{"compound": "Rb2YScS4(11-20)", "space_group": "P-3m1", "system": "slab thickness = 5.9 Å", "method": "BEEF-vdW", "remark": "doubtful: it includes the strain energy of another functional's geometry", "surface energy σ [J/m²]": 0.62}